Simulation summary

tetragonal TiFeSr2O6 (P4/mmm, no. 123)
functional: r2SCAN+U
distance to the convex hull: 8 meV per atom

BaAuSb (P63/mmc), holes
functional: r2SCAN with spin–orbit coupling
remark: The undoped crystal's own electrons and holes change the coefficient by 10 μV/K or more up to 10²⁰ per cm³ at 300 K, up to 10²⁰ at 600 K and up to 10²⁰ at 900 K, and the second set's often at heavier doping and lower temperature too. Those values, of which some even have their sign reversed, hang on the overlap, and on giving electrons and holes the same relaxation time. r2SCAN can close a real gap
thermopower at 300 K for a doping level of 1e+20 cm⁻³: 13 μV K⁻¹

α-SrCN2, at 300 K
functional: r2SCAN
median mean free path of heat carriers: 27 nm
median lifetime of the phonons responsible for heat conduction: 12 ps

trigonal Au2KRbTe2 (P-3m1, no. 164)
functional: r2SCAN+rVV10
electric field gradient V_zz at Au: 39.5 ×10²¹ V/m²
asymmetry parameter of the electric field gradient at Au: 0.00
magnitude of the Au quadrupole coupling constant: 522 MHz
Au NQR frequency ν_NQR (highest line): 261 MHz

β-Si3N4, complex of an oxygen-for-nitrogen substitution and a carbon-for-nitrogen substitution
functional: HSE06
remark: the host may rearrange around C_N–O_N(-2); the host may rearrange around O_N(-1)
binding energy of the complex (C_N′ + O_N′ -> (C_N–O_N)′′, positive means attraction): -0.37 eV

cubic InPt2Sc (Fm-3m, no. 225), neutral indium vacancy, In-rich
functional: r2SCAN
remark: ends as Pt on In's site beside a vacancy of Pt
change in net magnetic moment: 0.0 μB

tetragonal MoIr2Si (P4/mmm, no. 123), Ir-193 Mossbauer data
functional: r2SCAN
Mössbauer quadrupole splitting of iridium: -0.20 mm/s
electric field gradient V_zz at Ir: -1.27 ×10²¹ V/m²
asymmetry parameter of the electric field gradient at Ir: 0.00

Suzuki-type MnNa6Br8
functional: r2SCAN with spin–orbit coupling
Mn orbital moment for magnetization along the c axis: 0.012 μB
m_L(Mn) with spins along the a direction: 0.012 μB

CaIrVO6 (C2/c)
functional: r2SCAN
magnitude of the Ir quadrupole coupling constant: 246 MHz
Ir NQR frequency ν_NQR (highest line): 130 MHz

trigonal HgK6O2 (P-31m, no. 162)
functional: r2SCAN+rVV10
electric field gradient V_zz at Hg: 13.1 ×10²¹ V/m²
asymmetry parameter of the electric field gradient at Hg: 0.00

Ba5Si2N6 (P212121), interstitial N
functional: r2SCAN with HSE06 band edges
(-/3-) defect level below the bottom of the conduction band: 0.34 eV

triclinic IrCuF6 (P-1, no. 2)
functional: r2SCAN+U
electric field gradient V_zz at Ir: -33.9 ×10²¹ V/m²
asymmetry parameter of the electric field gradient at Ir: 0.23

monoclinic AgGe2As3 (Cc, no. 9)
functional: r2SCAN
one-dimensional rms displacement of Ag atoms at 298 K: 0.134 Å
one-dimensional rms displacement of Ge atoms at 298 K: 0.099 Å
one-dimensional rms displacement of As atoms at 298 K: 0.102 Å

monoclinic IrRh2Ba8 (C2/m, no. 12)
functional: r2SCAN+rVV10
asymmetry parameter of the electric field gradient at Rh: 0.67
electric field gradient V_zz at Ir: -13.1 ×10²¹ V/m²
asymmetry parameter of the electric field gradient at Ir: 0.26
magnitude of the Ir quadrupole coupling constant: 259 MHz
Ir NQR frequency ν_NQR (highest line): 131 MHz

tetragonal Pd4MnMo (P4/mmm, no. 123)
functional: r2SCAN with spin–orbit coupling
Mn orbital moment for magnetization along the c axis: 0.014 μB
m_L(Mn) with spins along the a direction: 0.015 μB

NbGa3(001)/InP(100)
functional: r2SCAN+rVV10
potential step due to the interface dipole: -0.66 eV

tetragonal AuPt9Ni2 (P4/mmm, no. 123)
functional: r2SCAN with spin–orbit coupling
Ni orbital moment for magnetization along the c axis: 0.026 μB

monoclinic CuAg3F7 (Cm, no. 8)
functional: r2SCAN
elastic anisotropy index Aᵁ: 1.4

wolframite-type WZnO4
functional: r2SCAN
one-dimensional rms displacement of W atoms at 298 K: 0.060 Å

orthorhombic VZrRbF7 (Cmcm, no. 63)
functional: r2SCAN with spin–orbit coupling
magnetocrystalline anisotropy energy: 0.020 meV per magnetic atom

LiGaO2(100)–Sb(0001) interface
functional: r2SCAN+rVV10 with HSE06 band edges
electron barrier height: 1.68 eV

orthorhombic MnBiS2Cl (Pnma, no. 62)
functional: r2SCAN
rms displacement of S along the a axis at 298 K: 0.095 Å
square root of the b-axis mean-square displacement of S at 298 K: 0.096 Å
S c-axis RMS displacement at 298 K: 0.104 Å
rms displacement of Cl along the a axis at 298 K: 0.135 Å
square root of the b-axis mean-square displacement of Cl at 298 K: 0.115 Å
Cl c-axis RMS displacement at 298 K: 0.117 Å

orthorhombic Nb3Bi5O15 (Pnc2, no. 30), valence-band holes
functional: r2SCAN with spin–orbit coupling
remark: The holes are so heavy that they may hop rather than move in bands, which the calculation assumes
peak thermoelectric power factor per relaxation time at 300 K: 6.7 ×10¹⁰ W/(m K² s)
peak thermoelectric power factor per relaxation time at 600 K: 8.2 ×10¹⁰ W/(m K² s)
peak thermoelectric power factor per relaxation time at 900 K: 8.6 ×10¹⁰ W/(m K² s)

orthorhombic IrNiGe2 (Pmc21, no. 26)
functional: r2SCAN
electric field gradient V_zz at Ir: 13.5 ×10²¹ V/m²
asymmetry parameter of the electric field gradient at Ir: 0.82